* orthorhombic LaSi (lanthanum silicide) (Cmcm, #63), (100) face, thickness t = 4.6 Å: DFT-r2SCAN (remark: doubtful) N(E) within ~0.2 eV of EF 0.524 states/eV per atom
* SnSi2 (Imm2): DFT-r2SCAN (remark: doubtful: it includes the strain energy of another functional's geometry) E_form 0.1 eV atom⁻¹